Simulation summary

amorphous Ga2O3, Ga atom (bonded to 5 O; 3.58 Å from the defect) at an O vacancy holding one H (charge -1; as H on metal; the missing O was bonded to 3 Ga; nearest metals Ga at 1.3 Å, Ga at 1.6 Å, Ga at 2.6 Å, Ga at 3.5 Å and Ga at 3.5 Å); HSE06 on r2SCAN geometries (remark: such values missed their lab check; a learned potential made the glass; metals trap two of the electrons, and in HSE06 such forms are almost never as stable as charge +1); C_Q (e²qQ/h) of ⁷¹Ga: -11.6 MHz
SiCl4 adsorbed on chlorinated α-Al2O3(0001), with 5.1 terminal Cl and 5.1 bridging OH per nm², molecularly adsorbed at 0.73 per nm²; ωB97M-V//r2SCAN+rVV10 (remark: not checked against measurements); energy of adsorption, negative when adsorption is favorable: -0.26 eV
amorphous InGaO_x (In/Ga = 1/2), In atom (bonded to 6 O; 2.24 Å from the defect) at an O vacancy (charge +2; the missing O was bonded to 1 In and 2 Ga; nearest metals Ga at 1.7 Å, Ga at 1.9 Å, In at 2.2 Å, In at 3.2 Å and Ga at 3.5 Å); DFT (r2SCAN) (remark: not checked against measurements; a learned potential made the glass; without the cell's charged background, about 0.2 eV higher per unit of positive charge; with the core hole its sign may differ); initial-state In 1s core-level binding energy shift relative to the In average in the defect-free film: -0.14 eV; initial-state In 1s core-level binding energy shift relative to the same atom in the defect-free structure: 0.15 eV
hydroxylated m-ZrO2(-111) with 4.5 bridging OH/nm², reaction O-H* + Mo(NtBu)2(NMe2)2 → O-Mo(NtBu)2(NMe2)* + HNMe2 (Mo(NtBu)2(NMe2)2 = bis(tert-butylimido)bis(dimethylamido)molybdenum), 1.33 nm² supercell, gas pressure 10 Pa; transition-state theory on rev-vdW-DF2//r2SCAN+rVV10 (remark: this method missed its lab check on sticking probabilities; a lower path may exist; includes a rearrangement of the surface); activation energy of the reaction from the adsorbed state, from the local Arrhenius slope at 250 °C: 0.49 eV; common logarithm of the forward reaction rate coefficient (per second, from the adsorbed state) at 250 °C: 8.5